Calculated properties

We ran r2SCAN+rVV10 on the (010) surface of WMoSi4 (space group Cmmm) (7.8 Å film) (remark: doubtful: it includes the strain energy of another functional's geometry) and found that its γ_surf is 2.80 J/m^2.

We ran DFT-PBE on the point defect V_P^0 (site 2 of 2) in Ga3P2Sb (space group P3m1, No. 156) (calculated in a cell of 24 atoms) and found that its density of states within about 0.4 eV of the Fermi energy is 0.139 states/eV per atom.